DFT results

- rutile TiO2 with 2 Sc for Ti and 2 interstitial H in 8 formula units, lowest arrangement found, stress-free, space group P1, the ideal rutile cell's axes a ≤ b: PBEsol on r2SCAN+rVV10 geometries (remark: not checked against measurements) average oxygen Born charge along a -2.64 e, mean Born effective charge Z*bb of O -2.65 e, site-averaged BEC of O along c -3.06 e, average hydrogen Born charge along a 0.92 e, mean Born effective charge Z*bb of H 0.55 e, site-averaged BEC of H along c 0.36 e
- Mo(CO)6 adsorbed on CO-precovered Mo(110) with 9.1 CO per nm², surface cell area 1.75 nm²: rev-vdW-DF2 shortest Mo(adsorbate)–Mo(surface) bond length 2.87 Å, shortest C-Mo distance (adsorbate C, surface Mo) 2.13 Å, shortest O-Mo distance (adsorbate O, surface Mo) 2.12 Å, r_max(Mo–C), adsorbate-internal bonds 2.15 Å, r_max(C–O), adsorbate-internal bonds 1.35 Å
- β-SiC, complex of an interstitial H atom and a C-site vacancy, 3C polytype, charge 0, spin 1/2, about C2v symmetry, nucleus: Si with 3 C at 1.88 to 1.97 Å, 3.18 Å from the atom with the most spin, mean of 2 alike: DD-PBE0 on HSE06 geometries site spin magnetisation (Voronoi-cell integration) 0.036 electrons
- single Ca atom on freestanding 1H-WSe2 monolayer with an Se divacancy formed by removing the top and bottom Se atoms of one column: RPBE on r2SCAN+rVV10 geometries (remark: the same calculation in r2SCAN+rVV10 missed its lab check) maximum binding energy over all sites, relative to the free atom (positive = bound) 2.12 eV, ΔETS for atom permeation, referenced to the gas-phase atom 2.62 eV, energy of the most strongly bound site measured from the adatom state on the pristine sheet -2.06 eV, ΔETS for passing through the sheet (ref. adatom on pristine sheet) 2.68 eV
- Al2O3 on InGaZnO4 (both amorphous), Al atom (bonded to 3 O at 1.72 to 1.77 Å and 1 N at 1.87 Å; bonded to the added N; 0.5 Å into the amorphous Al2O3 from the interface) at an O vacancy with added N (charge +1; 0.1 Å into the amorphous InGaZnO4 from the interface) in a stack: HSE06 ΔSCF (remark: atoms' shifts narrowly missed their lab check; one small model of the interface; includes a wider rearrangement of the stack; the frozen core made Al's shifts 12% off in test molecules) Al 2p binding energy shift relative to the average inside the defect-free amorphous Al2O3 0.42 eV
- adsorbed aniline on the bare (111) surface of aluminum, non-dissociative adsorption, θ = 0.91 nm⁻²: r2SCAN+rVV10 E_def,surf 0.07 eV, adsorbate preparation energy 0.04 eV, adsorbate-slab interaction energy, excluding deformation energies -1.02 eV, adsorption energy contribution from nonlocal vdW correlation -0.38 eV
- aqueous cleavage of the Si-O bond of SiF-O at a corner of the cage Si4O6, whose other corners bear H (a cluster model of SiO2) by OH⁻, 3 additional explicit H₂O, etchant at 1 mol L⁻¹, associative reaction path: ωB97M-V/C-PCM//B3LYP-D4 (remark: this method missed its lab check) free energy of activation ΔG_act (25 °C, max. rise from reactants or any prior minimum) 41.2 kJ/mol, log10 k (Eyring, per bond, k in s⁻¹, 25 °C, 1 M etchant) 5.6
- the reaction cyclo[CH(SiI2)CHCHCHCH]* → (Cp)* + SiI2* on Si-terminated C49-TiSi2(021) (axes a < c < b): harmonic transition-state theory on RPBE//rev-vdW-DF2 log10 of the forward rate constant in s⁻¹ at 200 °C 8.3, log10 of the forward rate constant in s⁻¹ at 300 °C 9.5, log10 of the forward rate constant in s⁻¹ at 400 °C 10.4